Computed values

[RPBE] V_O defect in the interface region of a-SiO₂ on a-InGaZnO₄, 1.3 Å into the amorphous InGaZnO4 from interface 1, total charge 0, reaction: the O vacancy + H2 → 2 H on its cations (remark: one path at one site in one model; not checked against measurements): energy barrier from the initial state to the transition state = 0.60 eV, barrier height for the reverse reaction = 0.51 eV, ΔE_rxn = 0.09 eV
[HISS] O vacancy near the interface of SiO₂ on Si₀.₇₅Ge₀.₂₅(001) strained to Si, 0.9 Å into the Si0.75Ge0.25 from interface 1, total charge 0, reaction: Si-Si + HF → Si-F + H-Si (remark: one path at one site in one model; the reactants have a lower arrangement; not checked against measurements): energy barrier from the initial state to the transition state = 0.88 eV, ΔE_rxn = -1.79 eV
[HSE06 hybrid DFT] near-interface Si dangling bond backed by three Si, SiO₂ on Si(001), model 3, 0.8 Å into the Si from interface 2, total charge +1, reaction: Si-H + H on an anion → bare Si + H2 (remark: one path at one site in one model; the H2 is bound to the site; the reactants have a lower arrangement; this method missed its lab check): energy barrier from the initial state to the transition state = 0.29 eV, ΔE_rxn = 0.04 eV
[HISS] a Si dangling bond (backed by three O) near the interface of SiO2 on the polar faces of 4H-SiC, 4.6 Å into the amorphous SiO2 from interface 1, the Si face, (0001), of 4H-SiC against SiO2, total charge 0, reaction: Si• + HF → Si-F + H (remark: one path at one site in one model; the released atom ends up bonded, not free; an end point may not be fully relaxed; more than one step, with one saddle converged; the reactants have a lower arrangement; not checked against measurements): energy barrier from the initial state to the transition state = 1.02 eV
[LC-ωPBE] threefold-coordinated Si atom bonded to two Si and one O, close to the interface of HfO₂/SiO₂ on Si(001), 0.6 Å into the Si from interface 1, the upper (001) face of Si against SiO2, total charge 0, reaction: Si• + H2 → Si-H + H (remark: one path at one site in one model; the released atom ends up bonded, not free; the same calculation in HSE06 missed its lab check): energy barrier from the initial state to the transition state = 1.44 eV, barrier height for the reverse reaction = 0.90 eV, ΔE_rxn = 0.55 eV